First-principles data

Task: estimate the RPBE on rescaled rev-vdW-DF2 geometries result for one Sn atom filling a monovacancy 1.2 Å beneath the Rh(110) surface (remark: the same calculation in rev-vdW-DF2 missed its lab check on pure metals; reference state: run without spin, though it may be magnetic).
Answer: energy of the impurity at this site relative to the same kind of site 5.2 Å deep (negative means more stable here) -0.59 eV

Q: What does LAK on r2SCAN geometries give for an H atom (neighbours Zn at 1.69 Å (which has 3 O), Ga at 1.71 Å (4 O); nearest O at 2.50 and 2.65 Å) at an O vacancy holding two H (charge +2; as one H on metal and a hydroxyl; the missing O was bonded to 1 In, 1 Ga and 2 Zn; nearest metals Ga at 1.8 Å, Zn at 2.1 Å, In at 2.3 Å, Zn at 2.5 Å and Zn at 3.3 Å) in a-InGaZnO4 obtained at a quenching rate of 270 K ps⁻¹ (remark: such values missed their lab check, which had only other elements; a learned potential made the glass)?
A: The ²H C_Q is 0.084 MHz and the η_Q is 0.10.

Q: What does r2SCAN+rVV10 give for the reaction [C2H3O2]* + MoO2Cl2 → Cl* + [C2H3O2]MoO2Cl* at a full inhibitor layer of acetic acid (bound by AcOH → C2H3O2* + ½ H2; 7.4 per nm²) on clean (110) facet of W (1.48 nm² supercell) (remark: not checked against measurements; an unconfirmed saddle)?
A: The ΔE_TS (vs. separated reactants) is 1.16 eV.

Q: What does CCSD(T)//ωB97X-D3(BJ) give for the gas-phase negative-ion formation process NiI + e⁻ → I⁻ + Ni (remark: not checked against measurements)?
A: The E_th (thermochemical, 0 K) is -0.06 eV.

Task: estimate the LC-ωPBE-D3(BJ)/SMD//B3LYP-D4 result for the aqueous cleavage of the Si-N bond of Si(NHSiH3)2F-NHSiH3 (a cluster model of silicon nitride) by water (helped by H2SO4) (3 further explicit waters, etchant at 1 mol/L, its parts already together, associative path) (remark: this method missed its lab check).
Answer: free energy of the sixth transition state (Si-N bond breaking) relative to the isolated reactants at 25 °C 18.9 kJ/mol and Gibbs free energy change from the separated reactants to the product complex at 25 °C -41.3 kJ/mol

Q: What does HSE06 hybrid DFT give for orthorhombic K-Au-Sn compound KAu3Sn3 (Pmmn, No. 59) (relaxed using the r2SCAN functional, a the shortest axis and c the longest)?
A: The ρλ along the a axis at constant λ is 17.2 ×10⁻¹⁶ Ω m², the ρ₀λ product along b (constant mean free path approximation) is 25.3 ×10⁻¹⁶ Ω m², the ρ₀λ product along c (constant mean free path approximation) is 19.1 ×10⁻¹⁶ Ω m² and the resistivity scaling figure of merit ρλ (constant-λ approximation, from orientation-averaged σ) is 20.0 ×10⁻¹⁶ Ω m².

Task: estimate the optB88-vdW//rev-vdW-DF2 result for SiH2F2(ads) → SiH2F(ads) + F(ads) on CoSi(100) with mixed Co/Si termination (remark: not checked against measurements).
Answer: surface reaction energy ΔE, each adsorbate in its own cell 0.21 eV

Q: What does HSE06 ΔSCF on r2SCAN+rVV10 geometries give for a C atom (bonded to H, O and 2 C; one of 4 alike) of intact adsorbed Ti(OiPr)4 on (0001) face of beta-Si3N4 bearing 6.0 NH2 and 6.0 NH species per square nanometre (coverage 0.67 × 10¹⁴ cm⁻²) (remark: its lab check passed, but had no case like this)?
A: The C 1s core-electron binding energy (CEBE) from the adsorbate-free substrate's vacuum level on a scale anchored to one measured line is 290.46 eV.

Task: estimate the r2SCAN ΔSCF on r2SCAN+rVV10 geometries result for a C atom (bonded to 3 H and N; one of 2 alike) of intact adsorbed HNMe2 on α-cristobalite SiO2(101) at a surface fluorine coverage of 4.9 nm⁻² (coverage 0.61 × 10¹⁴ cm⁻²) (remark: not checked against measurements).
Answer: core-level C 1s binding-energy shift (relative to C bonded to 3 H and N in gaseous HNMe2) 0.94 eV, initial-state part of the C 1s shift (relative to C bonded to 3 H and N in gaseous HNMe2) 1.72 eV and final-state (screening) part of the C 1s shift (relative to C bonded to 3 H and N in gaseous HNMe2) -0.78 eV

Task: estimate the r2SCAN+rVV10 result for normal Si-O bond near the interface of a-La2O3 on a-SiO2 (2.7 Å into the amorphous SiO2 from interface 1, total charge 0, reaction: Si-O + a free H atom → Si• + H-O) (remark: one path at one site in one model; an end point may not be fully relaxed; may include a change elsewhere in the stack; more than one step, with one saddle converged; not checked against measurements).
Answer: energy of the transition state relative to the neutral site alone and a free H atom 0.11 eV

Q: What does HSE06 hybrid DFT give for wurtzite AlN with Li on 4.17% of the cation sites and Si on 8.33% of the cation sites (stress-free, one quasi-random Al42Si4Li2N48 cell, single domain) (remark: not checked against measurements)?
A: The C11 is 392 GPa, the C12 is 134 GPa, the C13 is 106 GPa, the C33 is 371 GPa and the C44 is 121 GPa.

Task: estimate the HSE06 (partly with r2SCAN force constants) + T-matrix and Boltzmann transport result for F at an interstitial site in wurtzite ZnO (P63mc, No. 186) (q = -1, defect density 1×10²⁰ cm⁻³, RTA at 300 K, without phonon-carrier scattering) (remark: the same calculation in r2SCAN missed its lab check on dopants that give free carriers; the defect's scattering is probably a little low).
Answer: upper cutoff frequency for 50% of the cumulative phonon thermal conductivity 1.9 THz and MFP below which phonons contribute 50% of the lattice thermal conductivity 170 nm

Q: What does r2SCAN molecular dynamics give for one impact of a neutral 6.8 eV Xe atom on Pt(111) without adsorbates (incidence angle 30° from the surface normal, impact parameters 1.38 and 1.12 Å to two top-layer Pt atoms, slab at 0 K) (remark: not checked against measurements; one trajectory, not a mean)?
A: The exit energy of the reflected Xe is 3.23 eV, the fraction of incident energy retained by the reflected Xe is 47.6 %, the off-normal exit angle of the reflected Xe projectile is 50 deg and the scattering angle of reflected Xe relative to the incident direction is 101 deg.

Q: What does LAK on r2SCAN geometries give for an O atom (neighbours Zn at 1.96 Å (which has 3 O), Zn at 1.97 Å (4 O), In at 2.20 Å (4 O); 2.6 Å from the defect) at an O vacancy (charge +1; the missing O was bonded to 1 In and 2 Zn; nearest metals Zn at 1.6 Å, In at 2.0 Å, Zn at 2.5 Å, Zn at 3.3 Å and Zn at 3.4 Å) in a-InGaZnO (In:Ga:Zn = 2:1:3) (remark: not checked against measurements; a learned potential made the glass; the structure isn't a minimum in HSE06; it may ionize in a larger cell; this form is never the stable one in HSE06)?
A: The isotropic component of the ¹⁷O hyperfine tensor is -119 MHz, the principal ¹⁷O HFCC (smallest in magnitude) is -99.0 MHz, the intermediate-magnitude principal value of the ¹⁷O hyperfine tensor is -99.0 MHz and the largest-magnitude principal value of the ¹⁷O hyperfine tensor is -159 MHz.

Q: What does r2SCAN+rVV10 give for the reaction Br(g) → Br(surface) on Br/Cu(110) with 2.8 Br atoms nm⁻² adsorbed on the originally clean surface (0.72 nm² surface cell) (remark: this method missed its lab check)?
A: The average reaction energy from zero to this coverage is -3.55 eV.

Q: What does DD-r2SCAN give for Ge on Zr's site next to interstitial O in monoclinic ZrO2 (P21/c) (in its lowest form at each charge) (remark: not checked against measurements)?
A: The defect relaxation volume in charge state +1 at E_F = E_VBM is 0.5 Å³ and the relaxation volume (charge state +1, electron reservoir at the CBM) is 0.8 Å³.

Task: estimate the transition-state theory on r2SCAN+rVV10 result for a single Mo adatom at a close-packed step of Ir(100) (remark: this method missed its lab check on barriers).
Answer: downhill hop rate across the step edge, per path, 25 °C 5.8e-18 s⁻¹, downhill hop rate across the step edge, per path, 100 °C 5.8e-12 s⁻¹, downhill hop rate across the step edge, per path, 250 °C 4e-05 s⁻¹ and downhill hop rate across the step edge, per path, 400 °C 0.25 s⁻¹

Task: estimate the r2SCAN + SOC + Boltzmann transport with a constant relaxation time result for orthorhombic strontium nickel germanide SrNiGe (Pnma, No. 62) (at the r2SCAN equilibrium geometry, lattice constants ordered b < a < c) (remark: the same calculation in r2SCAN missed its lab check on Hall coefficients for a constant mean free path; so anisotropic that a polycrystal's value can lie far from the mean).
Answer: normal Hall coefficient at 295 K (low field along a, negative for n-type conduction) 0.362 ×10⁻¹⁰ m³/C, ordinary R_H at 295 K (H ∥ b, low-field limit, negative if electron-like) -0.330 ×10⁻¹⁰ m³/C, low-field ordinary Hall coefficient R_H at 295 K for B ∥ c -3.18 ×10⁻¹⁰ m³/C and ordinary Hall coefficient R_0 in the weak-field limit at 295 K, averaged over directions (negative for electron-like carriers) -1.05 ×10⁻¹⁰ m³/C

Q: What does DFT (PBEsol) give for substitutional Zn on the Ni site in CaF2-type NiSi2 (remark: not checked against measurements)?
A: The elastic dipole P, with P_ij = P δ_ij (positive for expansion of the host) is 10.7 eV.

Q: What does PBE0-D3(BJ)/SMD//B3LYP-D4 with no outer waters and a literature proton hydration energy give for [NbO(C2H3O2)(OH)2(H2O)](aq) + H2O ⇌ [NbO(C2H3O2)(OH)3(H2O)]⁻(aq) + H⁺(aq) (ligand, in any protonation state: acetate) (remark: the same calculation in ωB97M-V/SMD missed its lab check; the method's mean absolute error on like measurements is 4.1 log units)?
A: The ionisation constant pKa at 25 °C is 6.2.

Task: estimate the HSE06 at r2SCAN's lattice result for a defect pair of O at an interstitial site and N at an interstitial site in diamond cubic Si (Fd-3m, No. 227) (charge -1, Cs symmetry, local vibrational mode: the 3rd highest of 5, mainly a stretch of Si-N).
Answer: harmonic mode frequency ω (64-site supercell, Brillouin zone sampled at one point) 798 cm-1

Task: estimate the HISS result for H interstitial near the nitrided SiO2/4H-SiC interface on the polar (0001) and (000-1) faces (1.0 Å into the 4H-SiC from interface 1, the Si face, (0001), of 4H-SiC against nitrided SiO2, bonded to 1 C + 1 Si at charge +1, bonded to 2 Si at charge -1) (remark: one site in one model; a metastable level in HSE06; the same calculation in HSE06 missed its lab check).
Answer: thermodynamic charge-state transition energy (+1/0) measured from the valence band top of 4H-SiC 2.55 eV

Q: What does HSE06 hybrid DFT give for substitutional O on the Se site in cadmoselite (CdSe) (chemical potentials referenced to the elemental phases) (remark: not checked against measurements)?
A: The defect formation energy at mid-gap is -0.08 eV, the stable charge state q at midgap E_F is 0.00 e and the defect formation energy ΔH_D,q (q = 0, E_F = E_V) is -0.08 eV.

Task: estimate the r2SCAN with HSE06 band edges result for W at an interstitial site in cubic SrTiO3 (under the most favourable growth conditions for the dopant, Δμ_W = 0 eV relative to the elemental phase) (remark: a lower state may be missing; not checked against measurements).
Answer: defect formation energy ΔH_D,q (q = +5, E_F = E_V) -7.04 eV, defect formation energy ΔH_D,q (q = +4, E_F = E_V) -4.33 eV, defect formation energy ΔH_D,q (q = +3, E_F = E_V) -1.41 eV, defect formation energy ΔH_D,q (q = +1, E_F = E_V) 4.31 eV and defect formation energy ΔH_D,q (q = 0, E_F = E_V) 7.36 eV

Q: What does LAK + Landauer transport give for Ta at the (21-31) twin boundary in hcp Ru (substituting for Ru, 3.21 solute atoms per nm²) (remark: the same calculation in r2SCAN missed its lab check on pure metals' clean boundaries; may not be converged)?
A: The excess specific resistance relative to the clean boundary is 0.13 fΩ m², the RA product is 0.908 fΩ m², the electron reflection coefficient R (mean) is 58.0 % and the conductance per area from the Landauer formula is 0.6381 ×10¹⁵ S/m².

Q: What does HSE06 on r2SCAN geometries give for an In atom (neighbours O at 2.10, 2.13, 2.17, 2.17 and 2.19 Å; nearest metal In at 3.16 Å; 2.13 Å from the defect) at an O vacancy (charge +1; the missing O was bonded to 3 In; nearest metals In at 1.8 Å, In at 2.1 Å, In at 2.3 Å, In at 3.1 Å and Ga at 3.3 Å) in amorphous In-Ga-Zn oxide (In:Ga:Zn = 2:1:1) (remark: not checked against measurements; a learned potential made the glass; it may ionize in a larger cell; this method's Ga and In couplings were 30 to 70% too small in two measured radicals; the isotropic part lacks core polarization; this form is never the stable one in HSE06)?
A: The isotropic hyperfine parameter a for In-115 is 715 MHz, the ¹¹⁵In HFCC (smallest-magnitude principal component) is 688 MHz, the intermediate-magnitude principal value of the ¹¹⁵In hyperfine tensor is 689 MHz and the principal ¹¹⁵In hyperfine coupling constant of greatest magnitude is 769 MHz.

Q: What does ωB97M-V//ωB97X-D3(BJ) give for the gas-phase dissociation SnH3(tBu) → SnH2(tBu) + H (remark: not checked against measurements)?
A: The bond dissociation energy at 0 K is 3.20 eV.

Q: What does rev-vdW-DF2 give for an ordered monolayer of the thiol C12H23F3S (R-SH → RS* + H*, R = 12,12,12-trifluorododecyl, H* on a surface anion) on bare monoclinic HfO2(-111) substrate (molecules packed at 2.29 per nm², 1 to a cell) (remark: this kind of calculation missed its lab check; such tilts were far too large)?
A: The inclination of the molecular tails to the surface normal is 66 deg.

Task: estimate the r2SCAN ΔSCF on r2SCAN+rVV10 geometries result for a surface Ti atom (bonded to 8 Si, and to N of the adsorbate; 0.1 Å above the adsorbate-free surface's top heavy atom; one of 2 alike) beside reacted SiH2(NHtBu)2 (split into C8H21N2Si (on Si and Ti) and H (on Si)) on pristine C54 TiSi2(001) (coverage 0.64 × 10¹⁴ cm⁻²) (remark: its lab check passed, but had no case like this; the thin slab distorts; the surface is metastable, as it has a lower form; its calibration, in a metal, may not carry over; other products may be lower).
Answer: binding energy E_b of the titanium 2p3/2 level with respect to the Fermi energy after calibration to one experimental line 454.08 eV

Q: What does transition-state theory on rev-vdW-DF2//r2SCAN+rVV10 give for HfCl4 adsorbed on a full inhibitor layer of acetylacetone (enol) (bound by Hacac → C5H7O2* + ½ H2; 3.4 per nm²) on pristine (100) surface of TiN (1.78 nm² periodic slab, gas held at 10 Pa) (remark: not checked against measurements; with estimated vibrations)?
A: The log10 of the equilibrium site occupancy (fraction of sites) by the intact molecule at 250 °C, neglecting reactions is -10.3.

Task: estimate the r2SCAN meta-GGA result for CoAl(110)/3C-SiC(111) CSL heterointerface (Si-terminated SiC) with interstitial H (one solute atom per 0.90 nm², with SiC strained 3.1% and -3.3% to fit a 8:11 surface-cell match at 12.4° rotation) (remark: this method missed its lab check; an idealized interface, with no sites tried inside the SiC; the host has moments that may be an artifact; may not be fully relaxed; the interface was relaxed in a higher electronic state).
Answer: Rice-Wang change in cleavage work per impurity atom (negative when embrittling), impurity left on the CoAl side of the cleaved interface -0.53 eV and change in work of separation per unit area, solute on the CoAl fracture surface -0.09 J/m^2

Task: estimate the ωB97M-V//r2SCAN+rVV10 result for the reaction N-AlCl2* + NH3 → N-AlCl(NH2)* + HCl (co-reactant's ligand exchange; following N-H* + AlCl3 → N-AlCl2* + HCl; the grafted Al is bonded to one N and two NH2 of the surface) on AlN(10-10) fully covered by NH2 on the top Al sites and H on the top N sites, one per site (0.93 nm² surface cell) (remark: not checked against measurements).
Answer: adsorption energy before reaction (negative if bound) -0.50 eV, E_rxn (separated products vs. separated reactants) 1.04 eV, reaction energy excluding product desorption (separated reactants to adsorbed products) -0.03 eV and E_des of the gaseous product 1.07 eV